the study of adsorption in HSE06+D4 (starting from r²SCAN's structures) gives a Cu7Ge2(010) slab (P21/m) a HSE06-D4 Ead of H of -0.48 eV, a HSE06-D4 Ead of S of -1.23 eV and a hydrogen adsorption energy minus sulfur adsorption energy using HSE06 with the D4 dispersion correction of 0.76 eV.

the study of adsorption in HSE06+D4 (starting from r²SCAN+rVV10's structures) gives the (110) face of zinc indium sulfide (ZnIn2S4) (I-4) a HSE06-D4 Ead of H of 0.45 eV.

the study of adsorption in HSE06+D4 (starting from r²SCAN's structures) predicts that a Pd8AuZn2(51-1) slab (C2/m) has a HSE06-D4 Ead of H of -0.82 eV, a HSE06-D4 Ead of S of -1.63 eV and a hydrogen adsorption energy minus sulfur adsorption energy using HSE06 with the D4 dispersion correction of 0.80 eV.

the study of adsorption in HSE06+D4 (starting from r²SCAN's structures) predicts that a Zr3In(001) slab (Pmma) has a HSE06-D4 Ead of H of -0.35 eV.

the study of adsorption in HSE06+D4 (starting from r²SCAN's structures) predicts that the (100) surface of TbP (Fm-3m) has a HSE06-D4 Ead of H of 0.54 eV, a CO adsorption energy (HSE06+D4) of -0.55 eV and an E_ads(H) − E_ads(CO) (HSE06+D4) of 1.09 eV.

the study of adsorption in HSE06+D4 (starting from r²SCAN's structures) gives a Pt4Ge2As3Se3(001) slab (P21) a HSE06-D4 Ead of H of -0.26 eV, a HSE06-D4 Ead of S of -0.01 eV and a hydrogen adsorption energy minus sulfur adsorption energy using HSE06 with the D4 dispersion correction of -0.25 eV.

the study of adsorption in HSE06+D4 (starting from r²SCAN's structures) gives a Cu2NiSn(010) slab (Pmn21) a HSE06-D4 Ead of H of -0.48 eV.

the study of adsorption in HSE06+D4 (starting from r²SCAN's structures) predicts that a Cu4ZnSi2S7(010) slab (Cc) (slab: large) (remark: at this coverage) has a HSE06-D4 Ead of H of -0.09 eV.

the study of adsorption in HSE06+D4 (starting from r²SCAN's structures) gives a MgB2C2(001) slab (Cmce) (slab: large) a HSE06-D4 Ead of H of -1.43 eV.

the study of adsorption in HSE06+D4 (starting from r²SCAN's structures) predicts that a SrCu3Al2(100) slab (Pnma) has a HSE06-D4 Ead of H of -0.78 eV, a HSE06-D4 Ead of N of -0.87 eV and a hydrogen adsorption energy minus nitrogen adsorption energy using HSE06 with the D4 dispersion correction of 0.08 eV.

the study of adsorption in HSE06+D4 (starting from r²SCAN's structures) predicts that a W3Al(110) slab (P4/mmm) has a HSE06-D4 Ead of H of -1.12 eV.

the study of adsorption in HSE06+D4 (starting from r²SCAN's structures) gives a ScGa2RhO6(100) slab (P21/m) (remark: at this coverage) a HSE06-D4 Ead of H of 1.88 eV.

the study of adsorption in HSE06+D4 (starting from r²SCAN's structures) predicts that a Zr2AlSi3(102) slab (Amm2) has a HSE06-D4 Ead of H of -1.13 eV.

the study of adsorption in HSE06+D4 (starting from r²SCAN's structures) gives a SrAl2C2(01-11) slab (P-3m1) (slab: large) (remark: at this coverage) a HSE06-D4 Ead of H of -0.08 eV.

the study of adsorption in HSE06+D4 (starting from r²SCAN's structures) gives a MgTi4C2N3(10-110) slab (R-3m) a HSE06-D4 Ead of H of -0.61 eV, a HSE06-D4 Ead of Cl of -1.08 eV and a hydrogen adsorption energy minus chlorine adsorption energy using HSE06 with the D4 dispersion correction of 0.47 eV.

the study of adsorption in HSE06+D4 (starting from r²SCAN's structures) predicts that the (100) surface of NdCuO3 (Pnma) has a HSE06-D4 Ead of H of -2.62 eV.

the study of adsorption in HSE06+D4 (starting from r²SCAN's structures) gives the (010) face of magnesium silicon arsenide (MgSiAs2) (Pna21) (slab: large) a HSE06-D4 Ead of H of 0.34 eV.

the study of adsorption in HSE06+D4 (starting from r²SCAN's structures) predicts that a Nb3Al2C2(0001) slab (P63/mmc) has a HSE06-D4 Ead of H of -0.48 eV.

the study of adsorption in HSE06+D4 (starting from r²SCAN's structures) predicts that a WGeSi(001) slab (I4mm) has a HSE06-D4 Ead of H of -0.79 eV, a HSE06-D4 Ead of Cl of -1.64 eV and a hydrogen adsorption energy minus chlorine adsorption energy using HSE06 with the D4 dispersion correction of 0.85 eV.

the study of adsorption in HSE06+D4 (starting from r²SCAN+rVV10's structures) predicts that the (010) surface of CsRb2VSe3S (Pnma) has a HSE06-D4 Ead of H of 0.14 eV.

the study of adsorption in HSE06+D4 (starting from r²SCAN's structures) predicts that the (10-14) surface of Hf2CN (R-3m) has a HSE06-D4 Ead of H of 0.19 eV, a HSE06-D4 Ead of N of 0.08 eV and a hydrogen adsorption energy minus nitrogen adsorption energy using HSE06 with the D4 dispersion correction of 0.10 eV.

the study of adsorption in HSE06+D4 (starting from r²SCAN's structures) predicts that the (100) face of zirconium monophosphide (ZrP) (Fm-3m) has a HSE06-D4 Ead of H of 0.36 eV, a CO adsorption energy (HSE06+D4) of -0.90 eV and an E_ads(H) − E_ads(CO) (HSE06+D4) of 1.26 eV.

the study of adsorption in HSE06+D4 (starting from r²SCAN's structures) gives the (131) surface of Ti4Ta2C5 (C2/m) a HSE06-D4 Ead of H of -1.08 eV.

the study of adsorption in HSE06+D4 (starting from r²SCAN's structures) gives a TiTa2Ru8Al7(010) slab (Cmmm) a HSE06-D4 Ead of H of -0.27 eV, a CO adsorption energy (HSE06+D4) of -0.72 eV and an E_ads(H) − E_ads(CO) (HSE06+D4) of 0.45 eV.